Q: What does DFT-r2SCAN give for ZrRaN₂ in P4/nmm, #129?
A: The shortest Zr–N distance is 1.99 Å and the shortest Ra–N distance is 2.93 Å.

Q: What does DFT-r2SCAN give for Hf₄GeAs₇ in Pm, #6?
A: The shortest Ge–As distance is 2.55 Å, the NN As–As separation is 2.57 Å, the shortest Hf–As distance is 2.75 Å and the shortest Hf–Ge distance is 2.76 Å.

Task: estimate the DFT-r2SCAN result for PuLa₃Rb₄O₈ in R-3m, #166.
Answer: shortest Pu–O distance 2.41 Å, shortest La–O distance 2.45 Å and shortest Rb–O distance 2.97 Å

Task: estimate the r2SCAN+rVV10 result for Ba5Hg2Sb4O2 in C2/m.
Answer: shortest Ba–O distance 2.55 Å and shortest Hg–Sb distance 2.80 Å

Task: estimate the DFT-r2SCAN result for Al₄Pt₁₃La₆ in Im-3m, #229.
Answer: shortest Pt–Al distance 2.61 Å and shortest La–Pt distance 2.94 Å

Q: What does r2SCAN+U give for Mg14TiVO16 in Pmmm?
A: The shortest Mg–O distance is 2.03 Å, the shortest Ti–O distance is 2.11 Å and the shortest V–O distance is 2.11 Å.

Q: What does DFT-r2SCAN give for PdHf₂Si₂ in Immm, #71?
A: The NN Si–Si separation is 2.35 Å, the shortest Pd–Si distance is 2.42 Å and the shortest Hf–Si distance is 2.77 Å.

Q: What does DFT-r2SCAN give for Pd3Zn in Pm-3m?
A: The NN Pd–Pd separation is 2.74 Å and the shortest Pd–Zn distance is 2.74 Å.

Q: What does r2SCAN+rVV10 give for Ag₂RbSbCl₆ in R3, #146?
A: The shortest Sb–Cl distance is 2.58 Å, the shortest Ag–Cl distance is 2.61 Å and the shortest Rb–Cl distance is 3.19 Å.

Task: estimate the DFT-r2SCAN result for IrCaGe in Pnma, #62.
Answer: shortest Ir–Ge distance 2.51 Å and shortest Ca–Ge distance 3.00 Å

Q: What does r2SCAN+rVV10 give for Ag₂PoAt in P-1, #2?
A: The shortest Ag–Po distance is 2.85 Å, the NN Ag–Ag separation is 2.86 Å and the shortest Ag–At distance is 2.93 Å.

Q: What does r2SCAN+rVV10 give for AuK₄BrCl₂ in P2/m, #10?
A: The shortest K–Cl distance is 3.13 Å, the shortest K–Br distance is 3.25 Å and the shortest K–Au distance is 3.27 Å.